Simulation summary

- formation of MoO$_2$* and NH$_3$* from MoO$_2$(NH$_3$)* on the Mo/N-terminated (001) facet of β-phase Mo$_2$N: rev-vdW-DF2 (remark: this method missed its lab check) E$_a$ from the adsorbed reactant 0.66 eV
- CH$_3$NH$_2$* dissociation to CH$_2$NH$_2$* + H* at the (110) surface of molybdenum: rev-vdW-DF2 (remark: this method missed its lab check) E$_a$ from the adsorbed reactant 0.70 eV, E$_a$,app (from the gas-phase reactant) -0.59 eV
- reaction cyclo[CCCHCHCH]* → CCHCHCHC* on Si-terminated C49-TiSi2(021) (axes a < c < b): r2SCAN+rVV10//rev-vdW-DF2 (remark: the same calculation in rev-vdW-DF2 missed its lab check; a much lower path may exist) E$_a$ from the adsorbed reactant 1.60 eV
- surface reaction cyclo[CH(O)CH$_2$CH$_2$CHCHCH$_2$CH$_2$CH](ads) → cyclo[C(O)CH$_2$CH$_2$CHCHCH$_2$CH$_2$CH](ads) + H(ads) on Cu(111): rev-vdW-DF2 (remark: this method missed its lab check) E$_a$ from the adsorbed reactant 0.70 eV
- the reaction BHOC(CH3)(CHC(CH3)(O))* → BOC(CH3)(CHC(CH3)(O))* + H* on Ru(0001): rev-vdW-DF2 (remark: this method missed its lab check) E$_a$ from the adsorbed reactant 0.33 eV
- decomposition of chemisorbed or physisorbed CH$_3$NH to surface-bound CH$_3$N and H on Al/Ni-terminated NiAl(110): rev-vdW-DF2 (remark: this method missed its lab check) E$_a$ from the adsorbed reactant 0.81 eV
- Ti(NH$_3$)Cl$_2$* dissociation into TiCl$_2$* and NH$_3$* on the N/Ti-terminated TiN(100) surface: r2SCAN+rVV10//rev-vdW-DF2 (remark: the same calculation in rev-vdW-DF2 missed its lab check) E$_a$ from the adsorbed reactant 0.23 eV
- CF$_2$C(O)O* dissociation to CFC(O)O* + F* at the (211) surface of rhodium: r2SCAN+rVV10//rev-vdW-DF2 (remark: the same calculation in rev-vdW-DF2 missed its lab check; the slab's lower magnetic state isn't used) E$_a$ from the adsorbed reactant 0.75 eV
- the reaction CHNH* → HCN* + H* on Al/Co-terminated CoAl(110): rev-vdW-DF2 (remark: this method missed its lab check) E$_a$ from the adsorbed reactant 1.30 eV
- SiClI$_2$* dissociation to SiI$_2$* + Cl* over the hexagonal MoSi$_2$(10$\bar{1}$1) surface with Si termination: rev-vdW-DF2 (remark: this method missed its lab check; the surface itself rearranges) E$_a$ from the adsorbed reactant 0.52 eV
- the reaction CO* → C* + O* on Si-terminated NbSi2(10-12): rev-vdW-DF2 (remark: this method missed its lab check) E$_a$ from the adsorbed reactant 1.04 eV, E$_a$,app (from the gas-phase reactant) -0.37 eV
- CH$_2$CC* dissociation to CHCC* + H* at the (111) surface of nickel: rev-vdW-DF2 (remark: this method missed its lab check) E$_a$ from the adsorbed reactant 0.93 eV
- the reaction CH3CH(O)CH2N(CH2)CH2* → CH3CH(O)CH2NCH2* + CH2* on Ni-terminated δ-Ni2Si(100) (axes b < a < c): rev-vdW-DF2 (remark: this method missed its lab check) E$_a$ from the adsorbed reactant 1.31 eV
- reaction Ru(cyclo[C(CHCH3)CHCHCHCH])* → Ru* + cyclo[C(CHCH3)CHCHCHCH]* on Al-terminated RuAl(100) precovered with 7.4 Al per nm², supercell area of 1.07 nm²: rev-vdW-DF2 (remark: this method missed its lab check on clean surfaces' barriers; a lower path, on which other bonds change too, may exist; only an estimate, as no saddle converged) E$_a$ from the adsorbed reactant 2.09 eV
- surface reaction NH_ad → H_ad + N_ad on Ir(111) in the presence of 5.8 coadsorbed NH per nm², supercell area of 1.03 nm²: r2SCAN+rVV10//rev-vdW-DF2 (remark: the same calculation in rev-vdW-DF2 missed its lab check on clean surfaces' barriers; the layer rearranges into a higher form than its reference, and a lower one may exist) E$_a$ from the adsorbed reactant 0.98 eV, reverse E$_a$ relative to isolated adsorbed products 1.02 eV, change in transition-state energy from the clean surface, with both energies relative to the gas 0.64 eV
- decomposition of chemisorbed or physisorbed CH$_2$OH to surface-bound HCHO and H on Co/Si-terminated CoSi(100): optB88-vdW//rev-vdW-DF2 (remark: the same calculation in rev-vdW-DF2 missed its lab check) E$_a$ from the adsorbed reactant 0.70 eV
- the reaction Ti(C2H4)Cl3* → TiCl3* + C2H4* on Al-terminated γ-TiAl(110): optB88-vdW//rev-vdW-DF2 (remark: the same calculation in rev-vdW-DF2 missed its lab check; the top lies below the separated reactants or products) E$_a$ from the adsorbed reactant 0.59 eV
- the reaction Rh(CH2CHCH2)(CO)2* → Rh(CH2CHCH)(CO)2* + H* on Al/Rh-terminated RhAl(110): RPBE//rev-vdW-DF2 E$_a$ from the adsorbed reactant 1.35 eV, E$_a$,app (from the gas-phase reactant) -0.12 eV
- reaction N2* → 2 N* on N-terminated ε-TaN(10-11): r2SCAN+rVV10//rev-vdW-DF2 (remark: the same calculation in rev-vdW-DF2 missed its lab check) E$_a$ from the adsorbed reactant 1.09 eV, E$_a$,app (from the gas-phase reactant) -0.94 eV
- the reaction NHN* → N2* + H* on W(110): optB88-vdW//rev-vdW-DF2 (remark: the same calculation in rev-vdW-DF2 missed its lab check) E$_a$ from the adsorbed reactant 1.25 eV
- decomposition of chemisorbed or physisorbed CH$_3$CH$_2$CH$_3$ to surface-bound CH$_3$CH$_2$CH$_2$ and H on Al/Ir-terminated IrAl(110): optB88-vdW//rev-vdW-DF2 (remark: the same calculation in rev-vdW-DF2 missed its lab check) E$_a$ from the adsorbed reactant 0.79 eV, E$_a$,app (from the gas-phase reactant) 0.38 eV
- reaction SiClN(CH3)2* → SiN(CH3)2* + Cl* on Si-terminated ZrSi2(021) (axes c < a < b): optB88-vdW//rev-vdW-DF2 (remark: the same calculation in rev-vdW-DF2 missed its lab check; the barrier may be too low, as DFT didn't follow the whole path) E$_a$ from the adsorbed reactant 0.19 eV
- cleavage of adsorbed CHCC into CHC* and C* at the PtSi(011) surface terminated by Si atoms (Miller indices for b < a < c): optB88-vdW//rev-vdW-DF2 (remark: the same calculation in rev-vdW-DF2 missed its lab check; the surface itself rearranges) E$_a$ from the adsorbed reactant 2.50 eV
- splitting of adsorbed cyclo[CH(SiCl$_3$)CHCHCHCH] into surface-bound Cp and SiCl$_3$ fragments on the IrSi(011) slab terminated by silicon (cell edges b < a < c): rev-vdW-DF2 (remark: this method missed its lab check) E$_a$ from the adsorbed reactant 1.64 eV, E$_a$,app (from the gas-phase reactant) -0.20 eV